Calculated properties

1. Hf3Ir2In3 in P-62m: r2SCAN meta-GGA bulk modulus 144 GPa
2. Ni5Pt in Cm: r2SCAN meta-GGA formation energy per atom 0.02 eV/atom
3. Hf2AsS2 in R-3m: r²SCAN+rVV10 density of electronic states at ε_F 0.32 per eV per atom
4. MgAl2Se2S2 in R-3m: HSE06 hybrid DFT calculated E_g (direct) 3.29 eV, calculated electronic band gap E_g with SOC included 3.25 eV
5. PtAu2Sn3 in R-3c: r2SCAN meta-GGA closest Au–Au contact distance 2.74 Å, Pt–Sn nearest-neighbor distance 2.79 Å
6. AgCu2AsTe4 in I-42m: r²SCAN+rVV10 principal EFG component V_zz at the As site 1.29 ×10²¹ V/m², electric field gradient asymmetry η at the arsenic nucleus 0.00, size of the As NMR quadrupolar coupling C_Q 9.73 MHz, maximum arsenic nuclear quadrupole resonance (NQR) frequency 4.86 MHz, principal EFG component V_zz at the Te site 62.4 ×10²¹ V/m², electric field gradient asymmetry η at the tellurium nucleus 0.00
7. SnNb3Se6 in P6322: r2SCAN meta-GGA average interband ε₂ between 800 and 2500 nm 2.1
8. Mg5Ag2 in C2/c: r2SCAN meta-GGA 450 nm reflectance 83 %, 550 nm reflectance 82 %, 633 nm reflectance 82 %, 650 nm reflectance 82 %
9. Ti2Ni9Sb in P4/mmm: r2SCAN meta-GGA density of electronic states at ε_F 0.38 per eV per atom
10. Sr3BiN in Pm-3m: r²SCAN+rVV10 formation energy per atom -1.11 eV/atom
11. La2Zn2Sn in Cmmm: r2SCAN meta-GGA density of electronic states at ε_F 0.71 per eV per atom
12. ZrNb2Ru3 in Cmmm: r2SCAN meta-GGA Drude plasma frequency 4.88 eV, square root of the mean-square Fermi velocity 3.94 ×10⁵ m/s, interconnect figure of merit ρλ 9.20 ×10⁻¹⁶ Ω m², ω_p,min 3.67 eV, largest principal plasma frequency 5.42 eV, electrical resistivity times electron mean free path (ρ·λ) for transport along the best axis 7.27 ×10⁻¹⁶ Ω m²
13. KMnPO3F3 in P21/c: r²SCAN+U per-atom electron population of the occupied K(3p) states 6.0, occupied K 3p band center relative to the valence band maximum -11.45 eV, per-atom electron population of the occupied Mn(3d) states 4.8, occupied Mn 3d band center relative to the valence band maximum -3.74 eV, per-atom electron population of the occupied P(3p) states 1.0, occupied P 3p band center relative to the valence band maximum -5.92 eV
14. Na4Sc3InS8 in R-3m: r2SCAN meta-GGA Sc–S nearest-neighbor distance 2.60 Å, In–S nearest-neighbor distance 2.64 Å, Na–S nearest-neighbor distance 2.84 Å
15. YV2Al4 in I4/mmm: r2SCAN meta-GGA elastic tensor component C11 194 GPa, elastic tensor component C12 82.1 GPa, elastic tensor component C13 39.3 GPa, elastic tensor component C33 214 GPa, elastic tensor component C44 86.2 GPa, elastic tensor component C66 102 GPa
16. HfPt3Zn2 in P-3m1: r2SCAN meta-GGA absorption cross section per unit volume of a small sphere in water from 400 to 700 nm 24 μm²/μm³, absorption cross section per unit volume of a small sphere in water from 700 to 1350 nm 4.2 μm²/μm³